Computed values

At the PBEsol+DMFT level, the Ti-Mo-Co compound Ti2MoCo (P4/mmm) shows a maximum PM-phase persistent d-shell moment of 0.195 μ_B and a largest unscreened (instantaneous) d-shell local moment of 1.735 μ_B.
According to PBEsol+DMFT, the (010) surface of TaRu3Co2Al4 (Amm2) (4.2 Å film) has a maximum PM-phase persistent d-shell moment of 0.971 μ_B, a largest unscreened (instantaneous) d-shell local moment of 1.581 μ_B and a m*/m_band of 2.114.
According to PBEsol+DMFT, the Ir-Ni-Cu-Ga compound Ir4NiCuGa2 (P4/mmm) has a maximum PM-phase persistent d-shell moment of 0.360 μ_B and a largest unscreened (instantaneous) d-shell local moment of 1.081 μ_B.
According to PBEsol+DMFT, Al on the Co site in Hf-Co-Ag compound HfCo4Ag (F-43m) (1 in 16) has a maximum PM-phase persistent d-shell moment of 0.622 μ_B and a largest unscreened (instantaneous) d-shell local moment of 1.544 μ_B.
At the PBEsol+DMFT level, iron silicide (FeSi2) (P4/mmm) shows a maximum PM-phase persistent d-shell moment of 0.170 μ_B and a largest unscreened (instantaneous) d-shell local moment of 1.572 μ_B.
At the PBEsol+DMFT level, a neutral Al vacancy defect in strontium ruthenium aluminum oxide (Sr2RuAlO6) (Fm-3m) (40-atom cell) (remark: not the ground state) shows a maximum PM-phase persistent d-shell moment of 1.882 μ_B and a largest unscreened (instantaneous) d-shell local moment of 2.351 μ_B.
At the PBEsol+DMFT level, manganese cobalt germanide (MnCoGe) (P63/mmc) shows a maximum PM-phase persistent d-shell moment of 2.752 μ_B and a largest unscreened (instantaneous) d-shell local moment of 3.095 μ_B.
At the PBEsol+DMFT level, a neutral Ti vacancy in Ti2TaMo6 (C2/m) (27-atom cell) shows a maximum PM-phase persistent d-shell moment of 0.202 μ_B and a largest unscreened (instantaneous) d-shell local moment of 1.783 μ_B.
According to PBEsol+DMFT, the (010) surface plane of silver manganese bromide (AgMnBr3) (C2/m) (12.2 Å film) has a maximum PM-phase persistent d-shell moment of 4.880 μ_B and a largest unscreened (instantaneous) d-shell local moment of 4.891 μ_B.
According to PBEsol+DMFT, a neutral Ni vacancy defect (site 2 of 3) in Sc-Ni compound ScNi7 (P-6m2) (24-atom cell) has a maximum PM-phase persistent d-shell moment of 0.255 μ_B and a largest unscreened (instantaneous) d-shell local moment of 1.045 μ_B.
At the PBEsol+DMFT level, Si on the Ge site in titanium cobalt germanide (Ti4Co7Ge6) (Im-3m) (1 in 12) shows a maximum PM-phase persistent d-shell moment of 0.171 μ_B and a largest unscreened (instantaneous) d-shell local moment of 1.613 μ_B.
According to PBEsol+DMFT, FeNi4 (R-3m) has a maximum PM-phase persistent d-shell moment of 2.015 μ_B and a largest unscreened (instantaneous) d-shell local moment of 2.486 μ_B.
At the PBEsol+DMFT level, Cl on the O site in barium ruthenium oxide (BaRu2O6) (P-31m) (5.56% Cl) shows a maximum PM-phase persistent d-shell moment of 1.070 μ_B and a largest unscreened (instantaneous) d-shell local moment of 1.954 μ_B.
At the PBEsol+DMFT level, vanadium phosphide (V5P3) (P63/mcm) shows a maximum PM-phase persistent d-shell moment of 0.317 μ_B and a largest unscreened (instantaneous) d-shell local moment of 1.910 μ_B.
According to PBEsol+DMFT, RhCo4 (R-3m) has a maximum PM-phase persistent d-shell moment of 0.755 μ_B, a largest unscreened (instantaneous) d-shell local moment of 1.625 μ_B and a m*/m_band of 2.081.
At the PBEsol+DMFT level, a neutral Ti vacancy defect (site 2 of 2) in hafnium niobium titanium oxide (HfNbTi2O8) (Pmm2) (24-atom cell) shows a maximum PM-phase persistent d-shell moment of 0.013 μ_B and a largest unscreened (instantaneous) d-shell local moment of 1.199 μ_B.
According to PBEsol+DMFT, zirconium vanadium selenide (Zr2VSe6) (R-3) has a maximum PM-phase persistent d-shell moment of 1.276 μ_B, a largest unscreened (instantaneous) d-shell local moment of 2.060 μ_B and a m*/m_band of 2.085.
According to PBEsol+DMFT, calcium scandium nickel oxide (CaSc4NiO8) (R3m) has a maximum PM-phase persistent d-shell moment of 1.879 μ_B and a largest unscreened (instantaneous) d-shell local moment of 1.915 μ_B.
According to PBEsol+DMFT, rhombohedral La2MnNiO6 (R-3) has a maximum PM-phase persistent d-shell moment of 2.961 μ_B and a largest unscreened (instantaneous) d-shell local moment of 3.151 μ_B.
At the PBEsol+DMFT level, a neutral Ta vacancy defect (11-fold site) in tantalum ruthenium boride (TaRuB) (Pmma) (36-atom cell) shows a maximum PM-phase persistent d-shell moment of 0.102 μ_B and a largest unscreened (instantaneous) d-shell local moment of 1.514 μ_B.
At the PBEsol+DMFT level, Mn3Fe6Si2Ge (Immm) shows a maximum PM-phase persistent d-shell moment of 2.717 μ_B and a largest unscreened (instantaneous) d-shell local moment of 3.050 μ_B.
According to PBEsol+DMFT, nickel zinc arsenide (NiZnAs) (P4/nmm) has a maximum PM-phase persistent d-shell moment of 0.055 μ_B and a largest unscreened (instantaneous) d-shell local moment of 0.949 μ_B.
At the PBEsol+DMFT level, TlMnSbI6 (P312) shows a maximum PM-phase persistent d-shell moment of 4.871 μ_B and a largest unscreened (instantaneous) d-shell local moment of 4.884 μ_B.
According to PBEsol+DMFT, C15 NbCr2 (Fd-3m) has a maximum PM-phase persistent d-shell moment of 0.240 μ_B and a largest unscreened (instantaneous) d-shell local moment of 2.006 μ_B.